{"compound": "Pb6Te5I2", "space_group": "C2/m", "method": "HSE06", "calculated band gap [eV]": 1.37}